r2SCAN meta-GGA predicts that LiMgIrAl in F-43m has a magnetic moment of 0.0 μB per atom.

r2SCAN meta-GGA predicts that LuIn2 in Cmmm has a calculated density of 9.26 g/cm³, a signed distance to the hull of all other phases (positive above) of -12 meV atom⁻¹, an atomisation energy per atom of 3.51 eV/atom and a DOS(E_F) of 0.40 per eV per atom.

r2SCAN, quasi-harmonic to first order gives TiVN in P4/nmm a c-axis CTE at room temperature (r2SCAN) of 8.3 10⁻⁶/K.

r2SCAN+rVV10 predicts that Hf4BN2 in Cmcm has a formation energy of -1.4 eV/atom.

DFT-LDA gives Hf2HgN in Cmcm an incompressibility of 180 GPa.

r2SCAN+rVV10 predicts that Ca2CdSb2 in Pnma has a magnetic moment of 0.0 μB per atom.

rev-vdW-DF2 predicts that Y4C2Cl in R-3m has a calculated density of 4.76 g/cm³, a signed distance to the hull of all other phases (positive above) of 10 meV atom⁻¹ and a DOS(E_F) of 0.72 per eV per atom.

r2SCAN meta-GGA predicts that ordered CuIn0.5Ga0.5Se0.5S1.5 in P1 has a magnetic moment of 0.0 μB per atom.